With r2SCAN, we obtain for Sc2Pd (Fd-3m) an imaginary part of the dielectric constant due to interband transitions at 0.5 eV of 68, an imaginary part of the dielectric constant due to interband transitions at 0.75 eV of 44, an imaginary part of the dielectric constant due to interband transitions at 1 eV of 38, an imaginary part of the dielectric constant due to interband transitions at 1.25 eV of 25, an imaginary part of the dielectric constant due to interband transitions at 1.5 eV of 22 and an imaginary part of the dielectric constant due to interband transitions at 2 eV of 19.